Computed values

amorphous InGaZnO4 of low density (4.75 g/cm³), O atom (bonded to 1 In and 2 Ga; 3.19 Å from the defect) at interstitial H (charge -1; as a hydroxyl; nearest metals Zn at 2.5 Å, In at 2.7 Å, In at 2.7 Å, Ga at 2.9 Å and Ga at 3.6 Å) by LAK on r2SCAN geometries (remark: such values missed their lab check; a learned potential made the glass; it may ionize in a larger cell; metals trap two of the electrons, and in HSE06 such forms are almost never as stable as charge +1) => ¹⁷O quadrupole coupling constant (C_Q) 3.88 MHz